Computed values

We ran r²SCAN+rVV10 + harmonic transition-state theory on rescaled r²SCAN geometries and vibrations on iodine interstitial migration in TiAl3 (titanium trialuminide) (space group I4/mmm, tetragonal) (I sits on an Al site and kicks that Al out at equilibrium, in the fastest direction, diffusion close to isotropic) (remark: not checked against measurements; the lowest interstitial has a host atom off its site, which may take a high barrier to reach; a lower, broken-up form of the interstitial isn't counted; the small cell strains the saddle, raising its energy; one saddle of the network is mostly a move of host atoms, with an assumed prefactor; a lower path may have been missed; most of the impurity would be trapped at vacancies, so a measured diffusivity would be lower; reaching this path from the most stable site may cost more) and found that its common logarithm of the diffusion constant in m² s⁻¹ at 100 °C is -38.7, its common logarithm of the diffusion constant in m² s⁻¹ at 400 °C is -24.5, its common logarithm of the diffusion constant in m² s⁻¹ at 800 °C is -18.0, its diffusion activation energy Q (from the slope of the Arrhenius plot at 400 °C) is 2.35 eV and its base-10 logarithm of the Arrhenius prefactor for diffusion in m²/s at 400 °C is -6.9. We ran r²SCAN+rVV10 + harmonic transition-state theory on rescaled r²SCAN geometries and vibrations on carbon interstitial migration in VSi2 (vanadium disilicide) (space group P6222, hexagonal) (slowest axis ∥ [001]) (remark: not checked against measurements; reaching this path from the most stable site may cost more) and found that its common logarithm of the diffusion constant in m² s⁻¹ at 100 °C is -25.4, its common logarithm of the diffusion constant in m² s⁻¹ at 400 °C is -16.7, its common logarithm of the diffusion constant in m² s⁻¹ at 800 °C is -12.6, its diffusion activation energy Q (from the slope of the Arrhenius plot at 400 °C) is 1.46 eV and its base-10 logarithm of the Arrhenius prefactor for diffusion in m²/s at 400 °C is -5.7. When carbon interstitial migration in RuTi (space group Pm-3m, cubic) is calculated with r²SCAN + harmonic transition-state theory (remark: not checked against measurements), the common logarithm of the diffusion constant in m² s⁻¹ at 100 °C is -30.8, the common logarithm of the diffusion constant in m² s⁻¹ at 400 °C is -19.9, the common logarithm of the diffusion constant in m² s⁻¹ at 800 °C is -14.9, the diffusion activation energy Q (from the slope of the Arrhenius plot at 400 °C) is 1.81 eV and the base-10 logarithm of the Arrhenius prefactor for diffusion in m²/s at 400 °C is -6.4. When chlorine interstitial migration in Ti2AlN (space group P63/mmc, hexagonal) (slowest axis ∥ [001]) is calculated with r²SCAN+rVV10 + harmonic transition-state theory on rescaled r²SCAN geometries and vibrations (remark: not checked against measurements; one saddle of the network is mostly a move of host atoms, with an assumed prefactor; most of the impurity would be trapped at vacancies, so a measured diffusivity would be lower), the common logarithm of the diffusion constant in m² s⁻¹ at 100 °C is -76.1, the common logarithm of the diffusion constant in m² s⁻¹ at 400 °C is -44.6, the common logarithm of the diffusion constant in m² s⁻¹ at 800 °C is -30.0, the diffusion activation energy Q (from the slope of the Arrhenius plot at 400 °C) is 5.22 eV and the base-10 logarithm of the Arrhenius prefactor for diffusion in m²/s at 400 °C is -5.5. We ran RPBE + harmonic transition-state theory on rescaled r²SCAN geometries and vibrations on P migration by the interstitial mechanism in Ru2Al3 (space group I4/mmm) (in the slowest direction, along [001]) (remark: not checked against measurements; most of the impurity would be trapped at vacancies, so a measured diffusivity would be lower) and found that its common logarithm of the diffusion constant in m² s⁻¹ at 100 °C is -36.6, its common logarithm of the diffusion constant in m² s⁻¹ at 400 °C is -22.7, its common logarithm of the diffusion constant in m² s⁻¹ at 800 °C is -16.3, its diffusion activation energy Q (from the slope of the Arrhenius plot at 400 °C) is 2.31 eV and its base-10 logarithm of the Arrhenius prefactor for diffusion in m²/s at 400 °C is -5.4. We ran r²SCAN+rVV10 + harmonic transition-state theory on rescaled r²SCAN geometries and vibrations on P migration by the interstitial mechanism in RuO2 (space group P42/mnm) (in the fastest direction, within the (001) plane) (remark: not checked against measurements; run without spin, though r2SCAN would give the crystal moments; one saddle of the network is mostly a move of host atoms, with an assumed prefactor; a lower path may have been missed; most of the impurity would be trapped at vacancies, so a measured diffusivity would be lower) and found that its common logarithm of the diffusion constant in m² s⁻¹ at 100 °C is -30.7, its common logarithm of the diffusion constant in m² s⁻¹ at 400 °C is -20.1, its common logarithm of the diffusion constant in m² s⁻¹ at 800 °C is -15.1, its diffusion activation energy Q (from the slope of the Arrhenius plot at 400 °C) is 1.77 eV and its base-10 logarithm of the Arrhenius prefactor for diffusion in m²/s at 400 °C is -6.8. We ran PBEsol + harmonic transition-state theory on rescaled r²SCAN geometries and vibrations on boron interstitial migration in CoSi (cobalt monosilicide) (space group P213, cubic) (remark: not checked against measurements; most of the impurity would be trapped at vacancies, so a measured diffusivity would be lower) and found that its common logarithm of the diffusion constant in m² s⁻¹ at 100 °C is -27.2, its common logarithm of the diffusion constant in m² s⁻¹ at 400 °C is -17.6, its common logarithm of the diffusion constant in m² s⁻¹ at 800 °C is -13.2, its diffusion activation energy Q (from the slope of the Arrhenius plot at 400 °C) is 1.60 eV and its base-10 logarithm of the Arrhenius prefactor for diffusion in m²/s at 400 °C is -5.7. We ran RPBE + harmonic transition-state theory on rescaled r²SCAN geometries and vibrations on an extra F atom in amorphous Ta50N32O18 (mean over cells, no tunneling) (remark: not checked against measurements; a site's energy may be too low, if the glass itself settled; a cell of the glass isn't fully settled; the settled glass's own saddles weren't calculated, which makes the barrier unsure; a most stable site has a host atom moved to another place, and a lower one may have been missed; for H in metallic glasses such barriers are mostly above the measured ones; a learned potential made the glass; may be off by several orders of magnitude) and found that its log10 diff. coeff. (m²/s) at 25 °C is -54.8, its log10 diff. coeff. (m²/s) at 100 °C is -45.1 and its log10 diff. coeff. (m²/s) at 400 °C is -28.0. When sulfur interstitial migration in IrSi (iridium monosilicide) (space group Pnma, orthorhombic) (kick-out path with S replacing lattice Si, fastest axis [001]) is calculated with RPBE + harmonic transition-state theory on rescaled r²SCAN geometries and vibrations (remark: not checked against measurements; one saddle of the network is mostly a move of host atoms, with an assumed prefactor; most of the impurity would be trapped at vacancies, so a measured diffusivity would be lower), the common logarithm of the diffusion constant in m² s⁻¹ at 100 °C is -27.7, the common logarithm of the diffusion constant in m² s⁻¹ at 400 °C is -17.9, the common logarithm of the diffusion constant in m² s⁻¹ at 800 °C is -13.5, the diffusion activation energy Q (from the slope of the Arrhenius plot at 400 °C) is 1.61 eV and the base-10 logarithm of the Arrhenius prefactor for diffusion in m²/s at 400 °C is -5.9. When an additional N atom in a-TiN (over-barrier hopping only, averaged over simulation cells) is calculated with PBEsol + harmonic transition-state theory on rescaled r²SCAN geometries and vibrations (remark: not checked against measurements; a most stable site has a host atom moved to another place, and a lower one may have been missed; exchange with the host's own atoms wasn't searched, and may be easier; for H in metallic glasses such barriers are mostly above the measured ones; a learned potential made the glass; may be off by several orders of magnitude), the log10 diff. coeff. (m²/s) at 25 °C is -61.6, the log10 diff. coeff. (m²/s) at 100 °C is -50.5 and the log10 diff. coeff. (m²/s) at 400 °C is -30.8.